{"compound": "La2NI3", "space_group": "C2/c, No. 15", "method": "r²SCAN", "magnetic moment [μB/atom]": 0.00}
{"compound": "Na2InReO6", "space_group": "P21/c", "method": "r²SCAN", "bulk modulus [GPa]": 116}
{"compound": "Mo2O6·H2O", "space_group": "Cmc2_1, No. 36", "method": "r2SCAN+rVV10", "volume [Å³/atom]": 11.9}
{"compound": "RbLaCd3Se5", "space_group": "P3m1", "method": "r2SCAN+rVV10", "density-of-states mass of the electrons [mₑ]": 0.20, "electron mass in the lightest direction [mₑ]": 0.16, "electron mass in the heaviest direction [mₑ]": 0.38, "electrons' distance to the next band at their edge [eV]": 0.84, "density-of-states mass of the holes [mₑ]": 1.95, "hole mass in the lightest direction [mₑ]": 0.93}
{"compound": "YAlSi", "space_group": "Cmcm, No. 63", "method": "r²SCAN", "phonon-limited resistivity at 300 K along the best direction in r2SCAN [μΩ cm]": 11.39, "ratio of the highest to the lowest resistivity by direction in r2SCAN": 2.61, "phonon-limited resistivity at 77 K by Ziman's formula in r2SCAN [μΩ cm]": 1.64, "rise of the phonon-limited resistivity with temperature at 300 K [% per K]": 0.39, "Drude lifetime of the electrons at 300 K in r2SCAN [fs]": 16.6, "plasma energy in r2SCAN [eV]": 4.33}
{"compound": "Li3F2", "space_group": "P-3m1, No. 164", "method": "r2SCAN+rVV10", "magnetic moment [μB/atom]": 0.00}
{"compound": "NbO2", "space_group": "I4_1/amd, No. 141", "method": "r²SCAN", "density [g/cm³]": 5.85, "energy above competing phases [meV/atom]": 72, "cohesive energy [eV/atom]": 6.76, "states at Fermi level [per eV per atom]": 0.24, "observed": "NbO2 (I41/a): density = 5.9 g/cm³ (X-ray); NbO2 (tetragonal, I41/a): cohesive energy = 6.9272 eV per atom (0 K)"}
{"compound": "ReTc3", "space_group": "P-6m2, No. 187", "method": "GGA-PBEsol", "coherence length without defects [nm]": 53, "product of λ and the phonons' mean square energy [meV²]": 310, "spread of the superconducting gap over the Fermi surface [%]": 47, "London penetration depth without defects [nm]": 36, "logarithmic mean energy of the phonons that couple [meV]": 17.8}